First-principles data

At the r2SCAN+rVV10 level, a (110)-oriented surface of NaInTe2 (space group I4/mcm) shows a surface energy γ of 0.26 J m⁻². At the HSE level, LiZn2GaSe4 (space group I-42m) shows a calculated VBM–CBM gap of 2.75 eV. At the r²SCAN level, Na3CaMnN3 (space group C2/m) shows a ΔE_f of -0.44 eV per atom. According to HSE, Ca16Al24Cr3TeO64 (space group I-4) has a calculated VBM–CBM gap of 4.15 eV. At the r²SCAN level, Ta4GaB (space group Cmcm) shows a shear modulus G of 104 GPa and a modulus of elasticity in tension of 269 GPa. According to OFR2, Hf5Si4 (space group P4_12_12) has a ρ_calc of 10.61 g/cc. According to r²SCAN, a (201)-oriented surface of PrPt2Zn4 (space group P4_2/mnm) has an E_vac − E_F of 3.84 eV. According to r²SCAN, Ca2Pd3Cu (space group R-3m) has a compression modulus of 98 GPa. At the r²SCAN level, AuSbN2 (space group I-42d) shows a ρ_calc of 9.26 g/cc, an energy relative to the most stable decomposition products of 915 meV atom⁻¹, a cohesive energy E_c of 3.00 eV per atom and a DOS(E_F) of 0.17 per eV per atom. At the r²SCAN level, CaNiSi3 (space group Cmmm) shows a compression modulus of 104 GPa. At the r2SCAN+rVV10 level, Ca2P6O17 (space group P2_1) shows an atomic volume of 14.7 Å³ per atom. At the r²SCAN level, a (21-30)-oriented surface of LaRh3Ga2 (space group P6/mmm) shows a surface energy γ of 1.67 J m⁻². At the r2SCAN+rVV10 level, a (310)-oriented surface of Tl2CdSnTe4 (space group I-42m) shows a surface energy γ of 0.38 J m⁻². According to r2SCAN+rVV10, Sc5GeS5 (space group C2/m) has a magnetic moment per atom of 0.00 Bohr magnetons per atom. According to r2SCANh, Tl3NbTe4 (space group I-43m) has an atomic volume of 36.8 Å³ per atom. According to r2SCAN+rVV10, a (110)-oriented surface of Ba2HfTiO6 (space group Fm-3m) has a surface energy γ of 1.56 J m⁻².